revPBE run on MoSi2-type AlAu2 finished: lowest optical phonon at the zone centre (negative if imaginary) = 89.75 cm⁻¹
PET-MAD-S 1.6 (machine-learned potential) run on Cs3Rb2Cl5 (P4/mmm) finished: shear modulus (Hill average) = 10.28 GPa, Young's modulus (Hill average) = 25.93 GPa, elastic constant C11 = 40.04 GPa, elastic constant C12 = 7.95 GPa, elastic constant C13 = 6.62 GPa, elastic constant C33 = 40.18 GPa
DFT (PBE) run on HfTiS2Se2, 2D form, under an in-plane biaxial strain of +2% finished: ionization potential = 5.57 eV
DFT (PBE) run on L12 PdNi3 (Pm-3m) finished: lowest optical phonon at the zone centre (negative if imaginary) = 159.4 cm⁻¹